DFT results

| Compound | Case | Method | Remark | ΔE relative to the preferred form with site symmetry 1 [eV] | ⟨dNN⟩ around B [Å] | Smallest first-neighbour distance around boron [Å] | max. B NN distance [Å] | Displacement of the B atom from its ideal lattice site [Å] |
|---|---|---|---|---|---|---|---|---|
| In2O3 (Ia-3) doped with boron to 9.5×10²⁰ cm⁻³ (3.12% of the indium sites) | periodic array of neutral dopants, site beside 6 O, at the undoped r2SCAN lattice, second-lowest competing form, moved to the site beside 6 O, site symmetry 1 | r²SCAN | not checked against measurements | 0.45 | 2.299 | 1.382 | 3.267 | 1.13 |